Calculated properties

the reaction Ni(Me-amd)2(g) + 3/5 Si2H6(g) → Ni(s) + 6/5 [CH3][N]1[SiH]2[N]([CH3])[C]12[CH3](g) + 4/5 C2H6(g) + 8/5 CH2NH(g) (Me-amd: N,N'-dimethylacetamidinate) was studied in ωB97M-V with measured sublimation enthalpies (remark: this method missed its lab check), where its Δ_rH(298 K) equals 0.01 eV.
Within ωB97M-V with measured sublimation enthalpies and rev-vdW-DF2's formation energy of the solid, the overall reaction TiI₄(g) + Si₂Cl₆(g) + 5H₂(g) = TiSi₂(s) + 6HCl(g) + 4HI(g) (remark: this method missed its lab check) is found to have a Δ_rH(298 K) of 5.73 eV.
Within ωB97M-V with measured sublimation enthalpies, the reaction Co(iPr-dad)2(g) + 10 H2(g) → Co(s) + 4 HCN(g) + 12 CH4(g) (iPr-dad: 1,4-diisopropyl-1,4-diazabutadiene) (remark: this method missed its lab check) is found to have a Δ_rH(298 K) of -3.96 eV.
Within ωB97M(2) with measured sublimation enthalpies and rev-vdW-DF2's formation energy of the solid, the reaction 2 Ni(PF3)4(g) + 9/4 [AlH(CH3)2]2(g) → Ni2Al3(s) + 3/2 Al(CH3)3(g) + 8 PF3(g) + 9/2 CH4(g) (remark: the same calculation in ωB97M-V missed its lab check) is found to have a Δ_rH(298 K) of 3.23 eV.
the reaction 5 Ni(Me-amd)2(g) + 7/2 Al(CH3)3(g) → Ni5Al3(s) + 1/2 Al(Me-amd)(CH3)2(g) + 19/2 CH3CHNCH3(g) + 19/2 HCN(g) + 19/2 CH4(g) (Me-amd: N,N'-dimethylacetamidinate) was studied in CCSD(T) with measured sublimation enthalpies and rev-vdW-DF2's formation energy of the solid, where its Δ_rH(298 K) equals -0.63 eV.
the reaction Rh(acac)(cod)(g) + BH3(g) → Rh(s) + BH2OC(CH3)(CHC(CH3)(O))(g) + 19/20 CHCCHCHCCH(g) + 23/10 CH4(g) (acac: acetylacetonate, cod: 1,5-cyclooctadiene) was studied in ωB97M-V with measured sublimation enthalpies (remark: this method missed its lab check), where its Δ_rH(298 K) equals 0.26 eV.
Within CCSD(T) with measured sublimation enthalpies, the reaction Ru(dmbd)(CO)3(g) + 5/4 CH3OH(g) → Ru(s) + 5/4 dmbd(g) + 3/2 CO2(g) + 5/4 HCHO(g) (dmbd: 2,3-dimethylbutadiene) is found to have a Δ_rH(298 K) of 0.61 eV.
Within ωB97M(2) with measured sublimation enthalpies, the reaction Pt(CH3)2(cod)(g) + 45/4 O2(g) → Pt(s) + 10 CO2(g) + 13/2 H2(g) + 5/2 H2O(g) (cod: 1,5-cyclooctadiene) (remark: the same calculation in ωB97M-V missed its lab check) is found to have a Δ_rH(298 K) of -47.32 eV.
Within ωB97M(2) with measured sublimation enthalpies, the reaction Cu(hfac)(cod)(g) + 1/2 N2H4(g) → Cu(s) + Hhfac(g) + cod(g) + 1/2 NHNH(g) (Hhfac: hexafluoroacetylacetone (enol), cod: 1,5-cyclooctadiene, hfac: hexafluoroacetylacetonate) (remark: the same calculation in ωB97M-V missed its lab check) is found to have a Δ_rH(298 K) of 1.03 eV.
Within ωB97M(2) with measured sublimation enthalpies and rev-vdW-DF2's formation energy of the solid, the reaction Cu(P(CH3)3)(acac)(g) + 2 [AlH(CH3)2]2(g) → CuAl(s) + Al(acac)(CH3)2(g) + 2 Al(CH3)3(g) + P(CH3)3(g) + 2 H2(g) (acac: acetylacetonate) (remark: the same calculation in ωB97M-V missed its lab check) is found to have a Δ_rH(298 K) of -1.17 eV.
Within ωB97M(2) with measured sublimation enthalpies, the reaction W(C6H6)2(g) + 6 O2(g) → W(s) + C6H6(g) + 6 CO2(g) + 3 H2(g) (remark: the same calculation in ωB97M-V missed its lab check) is found to have a Δ_rH(298 K) of -26.59 eV.
the reaction Sc(Me-amd)Cp2(g) + 3/2 SiH3N(CH3)2(g) → ScSi(s) + 27/4 C2H4(g) + 7/2 HCN(g) + 1/2 SiH4(g) (Me-amd: N,N'-dimethylacetamidinate) was studied in ωB97M(2) with measured sublimation enthalpies and rev-vdW-DF2's formation energy of the solid (remark: the same calculation in ωB97M-V missed its lab check), where its Δ_rH(298 K) equals 9.04 eV.
the formation of solid Mo₅Si₃ via 5 MoO₂Cl₂(g) + 11 Si₂Cl₆(g) + 10 H₂(g) → Mo₅Si₃(s) + 19 SiCl₄(g) + 10 H₂O(g) was studied in ωB97M(2) with measured sublimation enthalpies and rev-vdW-DF2's formation energy of the solid (remark: the same calculation in ωB97M-V missed its lab check), where its Δ_rH(298 K) equals -13.96 eV.
the reaction Ir(C2H4)2(acac)(g) + 21/4 O2(g) → Ir(s) + 2 C2H4(g) + 4 CO2(g) + CO(g) + 7/2 H2O(g) (acac: acetylacetonate) was studied in CCSD(T) with measured sublimation enthalpies, where its Δ_rH(298 K) equals -22.46 eV.
Within ωB97M-V with measured sublimation enthalpies and rev-vdW-DF2's formation energy of the solid, the reaction Ti(N(CH3)2)3Cp(g) + 2 SiH3Cl(g) → TiSi(s) + 3 CH3NCH2(g) + SiCl2(g) + 5/2 C2H4(g) + 2 H2(g) (remark: this method missed its lab check) is found to have a Δ_rH(298 K) of 4.42 eV.
Within CCSD(T) with measured sublimation enthalpies and rev-vdW-DF2's formation energy of the solid, the reaction 3 MoF6(g) + 7 SiH3CH3(g) → Mo3Si(s) + 6 SiF3CH3(g) + 21/2 H2(g) + CH3(g) is found to have a Δ_rH(298 K) of -28.61 eV.
the reaction MoCl5(g) + 13/6 SiH3CH3(g) → MoSi2(s) + 1/6 SiCl3CH3(g) + 2 CH4(g) + 9/2 HCl(g) was studied in ωB97M-V with measured sublimation enthalpies and rev-vdW-DF2's formation energy of the solid (remark: this method missed its lab check), where its Δ_rH(298 K) equals -3.64 eV.
the reaction 2 NiCp(NO)(g) + SiCl4(g) + 8 H2(g) → Ni2Si(s) + 2 CpH(g) + 4 HCl(g) + 2 NH3(g) + 2 H2O(g) was studied in CCSD(T) with measured sublimation enthalpies and rev-vdW-DF2's formation energy of the solid, where its Δ_rH(298 K) equals -5.01 eV.
Within CCSD(T) with measured sublimation enthalpies, the reaction MoCp2Cl2(g) + 5 O2(g) → Mo(s) + Cl2(g) + 10 CO(g) + 5 H2(g) is found to have a Δ_rH(298 K) of -11.69 eV.
Within ωB97M-V with measured sublimation enthalpies and rev-vdW-DF2's formation energy of the solid, the reaction Co(CH2CHCH2)(CO)3(g) + 2 SiH3N(CH3)2(g) → CoSi2(s) + CH3CHCH2(g) + 2 CH3NCH2(g) + 3 CO(g) + 7/2 H2(g) (remark: this method missed its lab check) is found to have a Δ_rH(298 K) of 0.70 eV.